Computed values

Ag2AuSn in Cmcm, #63 by PET-OMat-S (machine-learned potential) → GH 13.18 GPa, isotropic Young's modulus in the Voigt–Reuss–Hill (VRH) scheme 37.41 GPa, maximum phonon frequency at Γ (simulation cell) 142.8 cm^-1, Hill-averaged Poisson ratio 0.419, longitudinal sound velocity vl (polycrystalline) 2.931 km/s, shear sound speed (polycrystalline) 1.096 km/s
TiV2Ru in F-43m, #216 by PET-OMAD-S (machine-learned potential) → GH 51.39 GPa, isotropic Young's modulus in the Voigt–Reuss–Hill (VRH) scheme 141.8 GPa, elastic modulus C11 309.5 GPa, elastic modulus C12 138.2 GPa, elastic modulus C44 36.04 GPa, Hill-averaged Poisson ratio 0.379
Cu7Ag in P-6m2 by EAM (force field) → GH 40.44 GPa, isotropic Young's modulus in the Voigt–Reuss–Hill (VRH) scheme 110.4 GPa, maximum phonon frequency at Γ (simulation cell) 249.1 cm^-1, alloy formation energy referenced to the P63/mmc phases of silver and copper 52.10 meV per atom, Hill-averaged Poisson ratio 0.365, longitudinal sound velocity vl (polycrystalline) 4.569 km/s
Sc5InSb2Te4 in P1 by SevenNet-l3i5 (machine-learned potential) → GH 21.71 GPa, isotropic Young's modulus in the Voigt–Reuss–Hill (VRH) scheme 56.68 GPa, maximum phonon frequency at Γ (simulation cell) 193.9 cm^-1, excess enthalpy over a mechanical mixture of C2/c Sc3SbTe2 and C2/c In3SbTe2 12.19 meV per atom, Hill-averaged Poisson ratio 0.305, longitudinal sound velocity vl (polycrystalline) 3.712 km/s
Ca3PBr3 in Pm-3m, #221 by PET-OMat-S (machine-learned potential) → GH 23.61 GPa, isotropic Young's modulus in the Voigt–Reuss–Hill (VRH) scheme 58.30 GPa, elastic modulus C11 83.41 GPa, elastic modulus C12 13.23 GPa, elastic modulus C44 18.02 GPa, Hill-averaged Poisson ratio 0.235
Ba4Mg5Y in P4/mmm by PET-OMat-S (machine-learned potential) → GH 12.17 GPa, isotropic Young's modulus in the Voigt–Reuss–Hill (VRH) scheme 29.76 GPa, elastic modulus C11 24.70 GPa, elastic modulus C12 13.96 GPa, elastic modulus C13 13.62 GPa, elastic modulus C33 29.62 GPa
MgCdS2 in Cm, #8 by PET-MAD-S 1.6 (machine-learned potential) → GH 18.10 GPa, isotropic Young's modulus in the Voigt–Reuss–Hill (VRH) scheme 49.30 GPa, Hill-averaged Poisson ratio 0.362, longitudinal sound velocity vl (polycrystalline) 4.902 km/s, shear sound speed (polycrystalline) 2.281 km/s, ΘD (elastic) 265.2 K
InAl2C in C2/m, #12 by SevenNet-l3i5 (machine-learned potential) → GH 16.54 GPa, isotropic Young's modulus in the Voigt–Reuss–Hill (VRH) scheme 46.34 GPa, Hill-averaged Poisson ratio 0.401, longitudinal sound velocity vl (polycrystalline) 4.819 km/s, shear sound speed (polycrystalline) 1.959 km/s, ΘD (elastic) 254.8 K
CrMn2Co in P4/mmm, #123 by MACE-MPA-0 (machine-learned potential) → GH 91.59 GPa, isotropic Young's modulus in the Voigt–Reuss–Hill (VRH) scheme 227.7 GPa, elastic modulus C11 237.9 GPa, elastic modulus C12 108.2 GPa, elastic modulus C13 103.7 GPa, elastic modulus C33 222.0 GPa
Ta3V3Si2Ge in P-6, #174 by SevenNet-l3i5 (machine-learned potential) → GH 72.13 GPa, isotropic Young's modulus in the Voigt–Reuss–Hill (VRH) scheme 191.6 GPa, maximum phonon frequency at Γ (simulation cell) 376.1 cm^-1, excess enthalpy over a mechanical mixture of P-62m TaVGe and P-62m TaVSi -14.54 meV per atom, Hill-averaged Poisson ratio 0.328, longitudinal sound velocity vl (polycrystalline) 5.255 km/s
Ga7AlP4As4 in P3m1, #156 by MACE-MPA-0+D3(BJ) (machine-learned potential) → GH 38.10 GPa, isotropic Young's modulus in the Voigt–Reuss–Hill (VRH) scheme 99.15 GPa, elastic modulus C11 132.6 GPa, elastic modulus C12 62.37 GPa, elastic modulus C13 45.27 GPa, elastic modulus C33 179.6 GPa
TaMo8 in I4/mmm, #139 by PET-MAD-S 1.6 (machine-learned potential) → GH 98.81 GPa, isotropic Young's modulus in the Voigt–Reuss–Hill (VRH) scheme 250.3 GPa, elastic modulus C11 313.9 GPa, elastic modulus C12 113.3 GPa, elastic modulus C13 108.5 GPa, elastic modulus C33 320.2 GPa
HfTaGa in Ima2, #46 by PET-OMat-S (machine-learned potential) → GH 74.22 GPa, isotropic Young's modulus in the Voigt–Reuss–Hill (VRH) scheme 190.5 GPa, Hill-averaged Poisson ratio 0.283, longitudinal sound velocity vl (polycrystalline) 4.354 km/s, shear sound speed (polycrystalline) 2.393 km/s, ΘD (elastic) 301.2 K
Zr2I2BrCl in P1 by PET-OMat-S+D3(BJ) (machine-learned potential) → GH 16.68 GPa, isotropic Young's modulus in the Voigt–Reuss–Hill (VRH) scheme 41.45 GPa, maximum phonon frequency at Γ (simulation cell) 286.8 cm^-1, excess enthalpy over a mechanical mixture of Cm ZrICl and Cm ZrIBr 2.048 meV per atom, Hill-averaged Poisson ratio 0.243
AuAlTe2 in I-42d, #122 by PBEsol → GH 19.89 GPa, isotropic Young's modulus in the Voigt–Reuss–Hill (VRH) scheme 53.45 GPa, elastic modulus C11 74.31 GPa, elastic modulus C12 48.36 GPa, elastic modulus C13 48.95 GPa, elastic modulus C33 72.22 GPa
Hf3ZrPd2 in P4mm, #99 by PET-OMAD-S (machine-learned potential) → GH 42.68 GPa, isotropic Young's modulus in the Voigt–Reuss–Hill (VRH) scheme 115.5 GPa, elastic modulus C11 189.0 GPa, elastic modulus C12 83.99 GPa, elastic modulus C13 121.7 GPa, elastic modulus C33 142.5 GPa
Li3PS3O in Cm, #8 by MACE-MPA-0 (machine-learned potential) → GH 18.64 GPa, isotropic Young's modulus in the Voigt–Reuss–Hill (VRH) scheme 47.81 GPa, maximum phonon frequency at Γ (simulation cell) 902.0 cm^-1, Hill-averaged Poisson ratio 0.283, longitudinal sound velocity vl (polycrystalline) 5.621 km/s, shear sound speed (polycrystalline) 3.093 km/s
Au12Ge in Im-3 by PET-OMat-S (machine-learned potential) → GH 15.07 GPa, isotropic Young's modulus in the Voigt–Reuss–Hill (VRH) scheme 43.43 GPa, elastic modulus C11 162.9 GPa, elastic modulus C12 100.8 GPa, elastic modulus C44 8.87 GPa, Hill-averaged Poisson ratio 0.440
TiTa4Nb5 in P4/mmm, #123 by PET-OMat-S (machine-learned potential) → GH 15.62 GPa, isotropic Young's modulus in the Voigt–Reuss–Hill (VRH) scheme 45.41 GPa, elastic modulus C11 208.9 GPa, elastic modulus C12 140.9 GPa, elastic modulus C13 143.2 GPa, elastic modulus C33 199.0 GPa
YLuN2 in P-3m1, #164 by PET-OMAD-S (machine-learned potential) → GH 126.2 GPa, isotropic Young's modulus in the Voigt–Reuss–Hill (VRH) scheme 308.4 GPa, elastic modulus C11 355.6 GPa, elastic modulus C12 111.6 GPa, elastic modulus C13 97.25 GPa, elastic modulus C33 337.5 GPa
Ta5VNi2 in P-4m2 by PET-OMat-S (machine-learned potential) → GH 85.68 GPa, isotropic Young's modulus in the Voigt–Reuss–Hill (VRH) scheme 223.7 GPa, maximum phonon frequency at Γ (simulation cell) 299.6 cm^-1, excess enthalpy over a mechanical mixture of Pm-3n Ta3Ni and Pm-3n V3Ni 18.72 meV per atom, Hill-averaged Poisson ratio 0.305, longitudinal sound velocity vl (polycrystalline) 4.665 km/s
Ba4ZnHgAsP3 in P1, #1 by SevenNet-0 (machine-learned potential) → GH 13.56 GPa, isotropic Young's modulus in the Voigt–Reuss–Hill (VRH) scheme 35.46 GPa, maximum phonon frequency at Γ (simulation cell) 256.7 cm^-1, excess enthalpy over a mechanical mixture of P1 Ba4Hg2AsP3 and P1 Ba4Zn2AsP3 -0.489 meV per atom, Hill-averaged Poisson ratio 0.308, longitudinal sound velocity vl (polycrystalline) 3.120 km/s
MnAg3Se4 in I-42m, #121 by MACE-MPA-0 (machine-learned potential) → GH 9.53 GPa, isotropic Young's modulus in the Voigt–Reuss–Hill (VRH) scheme 26.85 GPa, elastic modulus C11 57.08 GPa, elastic modulus C12 46.04 GPa, elastic modulus C13 43.72 GPa, elastic modulus C33 56.33 GPa
LaLu2NbO7 in Cmcm, #63 by SevenNet-0 (machine-learned potential) → GH 72.11 GPa, isotropic Young's modulus in the Voigt–Reuss–Hill (VRH) scheme 183.1 GPa, maximum phonon frequency at Γ (simulation cell) 806.7 cm^-1, Hill-averaged Poisson ratio 0.269, longitudinal sound velocity vl (polycrystalline) 5.410 km/s, shear sound speed (polycrystalline) 3.040 km/s
IrCu8 in I4/mmm by PET-OMAD-S (machine-learned potential) → GH 53.19 GPa, isotropic Young's modulus in the Voigt–Reuss–Hill (VRH) scheme 144.4 GPa, elastic modulus C11 275.4 GPa, elastic modulus C12 89.97 GPa, elastic modulus C13 148.2 GPa, elastic modulus C33 201.4 GPa
rock-salt CoO in Fm-3m by PET-OMat-S (machine-learned potential) → GH 68.90 GPa, isotropic Young's modulus in the Voigt–Reuss–Hill (VRH) scheme 181.1 GPa, elastic modulus C11 257.7 GPa, elastic modulus C12 114.5 GPa, elastic modulus C44 67.15 GPa, Hill-averaged Poisson ratio 0.314 [measured: shear modulus 69.5 GPa (rock salt, single crystal, 295 K, Hill average from single-crystal constants, ultrasonic pulse), Young's modulus 186 GPa (cubic, 293 K, polycrystal average from single-crystal data), C11 261.23 GPa (single crystal, 298 K), C12 146.99 GPa (single crystal, 298 K), C44 80 GPa (NaCl structure, single crystal), Poisson's ratio 0.332 (cubic, polycrystal, 293 K)]
Y2O3 in R-3c by PBEsol → GH 64.67 GPa, isotropic Young's modulus in the Voigt–Reuss–Hill (VRH) scheme 169.2 GPa, elastic modulus C11 269.8 GPa, elastic modulus C12 136.8 GPa, elastic modulus C13 94.69 GPa, elastic modulus C33 177.3 GPa [measured: Y2O3 (Ia-3): Young's modulus 173 GPa (polycrystal, 293 K); Y2O3 (cubic, Ia-3): shear modulus 65.5 GPa (polycrystal, 298 K, resonance)]
Ge2Te2S in Cmc21, #36 by MACE-MPA-0 (machine-learned potential) → GH 10.77 GPa, isotropic Young's modulus in the Voigt–Reuss–Hill (VRH) scheme 29.09 GPa, Hill-averaged Poisson ratio 0.351, longitudinal sound velocity vl (polycrystalline) 2.937 km/s, shear sound speed (polycrystalline) 1.409 km/s, ΘD (elastic) 158.2 K
CuAg3Sb4S8 in Pm, #6 by PET-MAD-S 1.6 (machine-learned potential) → GH 12.61 GPa, isotropic Young's modulus in the Voigt–Reuss–Hill (VRH) scheme 33.84 GPa, maximum phonon frequency at Γ (simulation cell) 329.7 cm^-1, excess enthalpy over a mechanical mixture of Pnma CuSbS2 and Pnma AgSbS2 3.492 meV per atom, Hill-averaged Poisson ratio 0.341, longitudinal sound velocity vl (polycrystalline) 3.214 km/s
BaZnAlSi2 in I-4m2 by MACE-MPA-0 (machine-learned potential) (remark: doubtful: it relaxed to a cell whose proportions differ from the given one's by over 8%) → GH 27.94 GPa, isotropic Young's modulus in the Voigt–Reuss–Hill (VRH) scheme 70.50 GPa, elastic modulus C11 90.01 GPa, elastic modulus C12 27.67 GPa, elastic modulus C13 40.35 GPa, elastic modulus C33 54.52 GPa
Fe2CoPd3 in P4/mmm by PET-OMat-S (machine-learned potential) → GH 75.01 GPa, isotropic Young's modulus in the Voigt–Reuss–Hill (VRH) scheme 191.6 GPa, elastic modulus C11 278.2 GPa, elastic modulus C12 39.88 GPa, elastic modulus C13 108.4 GPa, elastic modulus C33 219.6 GPa
CaLa2Zn3 in P4/mmm, #123 by PET-OMat-S (machine-learned potential) → GH 21.77 GPa, isotropic Young's modulus in the Voigt–Reuss–Hill (VRH) scheme 55.12 GPa, elastic modulus C11 56.99 GPa, elastic modulus C12 30.88 GPa, elastic modulus C13 28.86 GPa, elastic modulus C33 62.01 GPa